Calculated properties

tetragonal YPdPt₂ (P4/mmm, #123) / r2SCAN / magnetic moment per atom: 0.00 μB/atom
Pd3HgTlSe2 (R-3m) / r2SCAN / magnetic moment per atom: 0.00 μB/atom
monoclinic Cr₂S₃ (C2/m, #12) / r2SCAN / magnetic moment per atom: 0.00 μB/atom
Pd3H2 (P-3m1) / r2SCAN / magnetic moment per atom: 0.00 μB/atom
tetragonal PbBiAsTe (P4/mmm, #123) / vdW-DF3-opt2 / magnetic moment per atom: 0.00 μB/atom
trigonal Y₄Ni₂RuI₂ (P3̄m1, #164) / r2SCAN+rVV10 / magnetic moment per atom: 0.00 μB/atom
rhombohedral NaPF₆ (R3̄m, #166) / r2SCAN / magnetic moment per atom: 0.00 μB/atom
monoclinic NaAsS₂ (Cc, #9) / rev-vdW-DF2 / magnetic moment per atom: 0.00 μB/atom
SrNbO3 (Pnma) / r2SCAN / magnetic moment per atom: 0.00 μB/atom
monoclinic La₄GeBr₅ (C2/m, #12) / r2SCAN+rVV10 / magnetic moment per atom: 0.00 μB/atom
BaCdAsH (P3m1) / r2SCAN / magnetic moment per atom: 0.00 μB/atom
tetragonal Nb₂MoSi₂ (P4/mbm, #127) / r2SCAN / magnetic moment per atom: 0.00 μB/atom
tetragonal ordered Mg₀.₅Zn₀.₅O (P4/mmm, #123) / r2SCAN / magnetic moment per atom: 0.00 μB/atom
monoclinic KNa₄In₂ (C2/m, #12) / r2SCAN / magnetic moment per atom: 0.00 μB/atom
orthorhombic Rb₂Cu₂ZrSe₄ (C222, #21) / r2SCAN+rVV10 / magnetic moment per atom: 0.00 μB/atom
tetragonal LiNbNi₂Bi₂ (I4̄2d, #122) / r2SCAN+rVV10 / magnetic moment per atom: 0.00 μB/atom
hexagonal MgCuIn (P6̄2m, #189) / r2SCAN / magnetic moment per atom: 0.00 μB/atom
K6Ti2O7 (P21/c) / r2SCAN+rVV10 / magnetic moment per atom: 0.00 μB/atom
rhombohedral UHfZr₂N₄ (R3m, #160) / r2SCAN (remark: the magnetic order is undecided) / magnetic moment per atom: 0.26 μB/atom
monoclinic K₃H₅P₄O₁₄ (C2/c, #15) / r2SCAN / magnetic moment per atom: 0.00 μB/atom
orthorhombic AcPd (Cmcm, #63) / r2SCAN / magnetic moment per atom: 0.00 μB/atom
ThCr2Si2-type BaRh₂As₂ / PBEsol / magnetic moment per atom: 0.00 μB/atom
tetragonal La₂Ge₂Br (I4₁/amd, #141) / r2SCAN / magnetic moment per atom: 0.00 μB/atom
RbZn4As2P (P4/mmm) / r2SCAN / magnetic moment per atom: 0.00 μB/atom